Calculated properties

intermediate in the aqueous cleavage of the In-O bond of In(OH)2(H2O)-OSn(OH)3 (a cluster model of an oxide of In, Ga, Zn or Sn, such as IGZO or ITO) by H3PO4, 3 further explicit waters, etchant at 1 mol/L, a path on which the metal first binds the new group; at this point: with the bond whole and a new group other than water on the metal
functional: B3LYP-D4/C-PCM
indium–oxygen separation along the bond to the leaving group: 2.167 Å

first TS on the In–O cleavage pathway for F⁻ attack on the In<sub>2</sub>O<sub>3</sub> model cluster In(OH)<sub>2</sub>(H<sub>2</sub>O)-OIn(OH)<sub>2</sub>(H<sub>2</sub>O) in aqueous solution, 3 further explicit waters, etchant at 1 mol/L, a path on which the metal first binds the new group; at this point: In-F forms
functional: B3LYP-D4/C-PCM
indium–oxygen separation along the bond to the leaving group: 2.114 Å
absolute value of the imaginary frequency: 100 cm⁻¹
indium–fluorine separation along the forming bond: 2.940 Å
angle of the bond being formed to the leaving-group bond: 81 degrees

the first transition state in the aqueous cleavage of the In-O bond of In(OH)2(H2O)-OIn(OH)2(H2O) (a cluster model of In2O3) by NH2OH (by its O), 3 further explicit waters, etchant at 1 mol/L, a path on which the metal first binds the new group; at this point: In-O forms
functional: B3LYP-D4/C-PCM
indium–oxygen separation along the bond to the leaving group: 2.123 Å
absolute value of the imaginary frequency: 91 cm⁻¹
indium–oxygen separation along the forming bond: 3.016 Å
angle of the bond being formed to the leaving-group bond: 83 degrees

transition state in the aqueous cleavage of the In-O bond of InF2(H2O)-OIn(OH)2(H2O) (a cluster model of In2O3) by water, 3 further explicit waters, in pure water, hydrolysis; at this point: In-O breaks
functional: B3LYP-D4/C-PCM
indium–oxygen separation along the bond to the leaving group: 3.045 Å
absolute value of the imaginary frequency: 95 cm⁻¹

second intermediate in the aqueous cleavage of the In-O bond of In(OH)2(H2O)-OIn(OH)2(H2O) (a cluster model of In2O3) by H2O2 (keeping its O-O bond), 3 further explicit waters, etchant at 1 mol/L, a path on which the metal first binds the new group; at this point: with the bond whole and a new group other than water on the metal
functional: B3LYP-D4/C-PCM
indium–oxygen separation along the bond to the leaving group: 2.192 Å

second intermediate (Int2) for HF<sub>2</sub>⁻ attack on InF<sub>2</sub>(H<sub>2</sub>O)-OIn(OH)<sub>2</sub>(H<sub>2</sub>O) (a cluster representing In<sub>2</sub>O<sub>3</sub>) leading to In–O bond rupture in water, 3 further explicit waters, etchant at 1 mol/L, a path on which the metal first binds the new group; at this point: with the bond whole and a new group other than water on the metal
functional: B3LYP-D4/C-PCM
indium–oxygen separation along the bond to the leaving group: 2.190 Å

intermediate of the InF<sub>2</sub>(H<sub>2</sub>O)-OIn(OH)<sub>2</sub>(H<sub>2</sub>O) + HF reaction (In<sub>2</sub>O<sub>3</sub> cluster model, In–O cleavage, in water), 3 further explicit waters, etchant at 1 mol/L, a path on which the metal first binds the new group; at this point: with the bond whole and a new group other than water on the metal
functional: B3LYP-D4/C-PCM
indium–oxygen separation along the bond to the leaving group: 2.164 Å

gaseous In(acac)3, name: tris(acetylacetonato)indium
functional: ωB97X-D3(BJ)
central atom–ligand distance d(In–O): 2.135 Å
smallest ∠(O–In–O): 86 degrees
max. bond angle O-In-O: 176 degrees

second transition state in the aqueous cleavage of the In-O bond of In(OH)2(H2O)-OSi(OH)3 (a cluster model of a silicate of In) by HF, 3 further explicit waters, etchant at 1 mol/L, a path on which the metal first binds the new group; at this point: 2 H transfers
functional: B3LYP-D4/C-PCM
indium–oxygen separation along the bond to the leaving group: 2.287 Å
absolute value of the imaginary frequency: 574 cm⁻¹

second intermediate in the aqueous cleavage of the In-O bond of In(OH)2(H2O)-OIn(OH)2(H2O) (a cluster model of In2O3) by NH2OH (by its O), 3 further explicit waters, etchant at 1 mol/L, a path on which the metal first binds the new group; at this point: with the bond whole and a new group other than water on the metal
functional: B3LYP-D4/C-PCM
indium–oxygen separation along the bond to the leaving group: 2.203 Å

intermediate in the aqueous cleavage of the In-O bond of In(OH)2(H2O)-OIn(OH)2(H2O) (a cluster model of In2O3) by acetic acid, 3 further explicit waters, etchant at 1 mol/L, a path on which the metal first binds the new group; at this point: with the bond whole and a new group other than water on the metal
functional: B3LYP-D4/C-PCM
indium–oxygen separation along the bond to the leaving group: 2.146 Å

gaseous In(OEt)
functional: PBE0-D3(BJ)
In-O bond distance, center to ligand: 2.012 Å
intrinsic atomic orbital (IAO) charge of the central In atom: 0.50 e
Bader partial charge on the In centre: 0.70 e